DFT results

| Crystal | Symmetry | Theory | Result |
|---|---|---|---|
| CrLi2Se4Ti | P2/m, No. 10 | r2SCAN | field gradient Vzz (Cr) 0.71 ×10²¹ V/m²; field gradient's asymmetry (Cr) 0.27; quadrupole coupling size (Cr) 2.56 MHz; highest NQR line (Cr) 1.30 MHz; field gradient Vzz (Ti) 4.06 ×10²¹ V/m²; field gradient's asymmetry (Ti) 0.11 |
| HgSn2Sr4 | R-3m, No. 166 | r2SCAN | field gradient Vzz (Hg) 1.95 ×10²¹ V/m²; field gradient's asymmetry (Hg) 0.00; quadrupole coupling size (Hg) 18.3 MHz; highest NQR line (Hg) 9.14 MHz |
| AuCd3 | P6_3cm, No. 185 | r2SCAN | field gradient Vzz (Au) -7.37 ×10²¹ V/m²; field gradient's asymmetry (Au) 0.06; quadrupole coupling size (Au) 97.5 MHz; highest NQR line (Au) 48.8 MHz |
| AuBa2In7 | P4mm, No. 99 | r2SCAN | field gradient Vzz (Au) -6.00 ×10²¹ V/m²; field gradient's asymmetry (Au) 0.00; quadrupole coupling size (Au) 79.4 MHz; highest NQR line (Au) 39.7 MHz |
| IrPtRh2 | Pmmm, No. 47 | r2SCAN | field gradient Vzz (Ir) -0.62 ×10²¹ V/m²; field gradient's asymmetry (Ir) 0.90; quadrupole coupling size (Ir) 12.1 MHz; highest NQR line (Ir) 6.84 MHz |
| Sc5ZrC4 | C2/m | r2SCAN | field gradient Vzz (Zr) -1.33 ×10²¹ V/m²; field gradient's asymmetry (Zr) 0.37 |
| Ba2InIr2 | C2/c, No. 15 | r2SCAN | field gradient Vzz (Ir) -10.5 ×10²¹ V/m²; field gradient's asymmetry (Ir) 0.65 |
| AuBa3Cu | C2/m, No. 12 | r²SCAN+rVV10 | field gradient Vzz (Au) -6.99 ×10²¹ V/m²; field gradient's asymmetry (Au) 0.67 |
| NiPtSn2 | P-3m1, No. 164 | r2SCAN | field gradient Vzz (Pt) -23.5 ×10²¹ V/m²; field gradient's asymmetry (Pt) 0.00 |
| Fe5IrTi6 | Cmmm, No. 65 | r2SCAN | field gradient Vzz (Ir) 1.55 ×10²¹ V/m²; field gradient's asymmetry (Ir) 0.80; quadrupole coupling size (Ir) 30.5 MHz; highest NQR line (Ir) 16.8 MHz |
| Rb2HgSnTe4 | I-42m | r²SCAN+rVV10 | field gradient Vzz (Hg) -5.76 ×10²¹ V/m²; field gradient's asymmetry (Hg) 0.00 |
| Pd4AuB | C2/c | r2SCAN | field gradient Vzz (Au) 0.91 ×10²¹ V/m²; field gradient's asymmetry (Au) 0.21; quadrupole coupling size (Au) 12.1 MHz; highest NQR line (Au) 6.09 MHz |
| Zr2PtCu | P21/m | r2SCAN | field gradient Vzz (Pt) 24.8 ×10²¹ V/m²; field gradient's asymmetry (Pt) 0.14 |
| IrNb2Te6 | C2/m, No. 12 | r²SCAN+rVV10 | field gradient Vzz (Ir) -12.3 ×10²¹ V/m²; field gradient's asymmetry (Ir) 0.49; quadrupole coupling size (Ir) 244 MHz; highest NQR line (Ir) 127 MHz |
| AuGd4LiO8 | Cmmm, No. 65 | r2SCAN | field gradient Vzz (Au) 27.2 ×10²¹ V/m²; field gradient's asymmetry (Au) 0.00 |
| InIrY3 | Fmmm, No. 69 | r2SCAN | field gradient Vzz (Ir) -3.80 ×10²¹ V/m²; field gradient's asymmetry (Ir) 0.30; quadrupole coupling size (Ir) 74.9 MHz; highest NQR line (Ir) 38.0 MHz |
| HgI6In2Th | R3, No. 146 | r²SCAN+rVV10 | field gradient Vzz (Hg) -1.25 ×10²¹ V/m²; field gradient's asymmetry (Hg) 0.00; quadrupole coupling size (Hg) 11.7 MHz; highest NQR line (Hg) 5.83 MHz |
| Ba8InPd2Rh | P2/m, No. 10 | r2SCAN | field gradient Vzz (In) 7.30 ×10²¹ V/m²; field gradient's asymmetry (In) 0.97; quadrupole coupling size (In) 136 MHz; highest NQR line (In) 20.9 MHz |
| HfTiCo2Ir2Zn2 | P-4m2 | r2SCAN | field gradient Vzz (Hf) -1.10 ×10²¹ V/m²; field gradient's asymmetry (Hf) 0.46; quadrupole coupling size (Hf) 89.5 MHz; highest NQR line (Hf) 18.8 MHz |
| In5IrSc6 | Immm, No. 71 | r2SCAN | field gradient Vzz (Ir) -11.8 ×10²¹ V/m²; field gradient's asymmetry (Ir) 0.42; quadrupole coupling size (Ir) 234 MHz; highest NQR line (Ir) 120 MHz |
| YAuOTe | P4/nmm | r2SCAN | field gradient Vzz (Au) 3.90 ×10²¹ V/m²; field gradient's asymmetry (Au) 0.00; quadrupole coupling size (Au) 51.6 MHz; highest NQR line (Au) 25.8 MHz |
| Co3IrNi3 | P6_3/m, No. 176 | r2SCAN | field gradient Vzz (Ir) -3.61 ×10²¹ V/m²; field gradient's asymmetry (Ir) 0.00; quadrupole coupling size (Ir) 71.2 MHz; highest NQR line (Ir) 35.6 MHz |
| ZrPd2Pt | Cmcm | r2SCAN | field gradient Vzz (Pt) 20.0 ×10²¹ V/m²; field gradient's asymmetry (Pt) 0.14 |
| Ir2PdZr3 | Cmmm, No. 65 | r2SCAN | field gradient Vzz (Ir) -4.72 ×10²¹ V/m²; field gradient's asymmetry (Ir) 0.14; quadrupole coupling size (Ir) 93.1 MHz; highest NQR line (Ir) 46.7 MHz |